{"formula": "SnSi2Ge3", "sg": "No. 1", "case": "substitutional Ga on the Sn site (site 2 of 2), on 1 of 4 sublattice sites", "xc": "rev-vdW-DF2", "remark": "doubtful: it includes the strain energy of another functional's geometry", "substitution energy E_sub [eV]": -0.31}
{"formula": "Cd4SSeTe2", "sg": "No. 156", "case": "neutral missing Te atom (site 1 of 2), calculated in a cell of 32 atoms", "xc": "HSE06", "computed largest gap near EF [eV]": 1.288, "computed occupied-unoccupied gap [eV]": 1.288}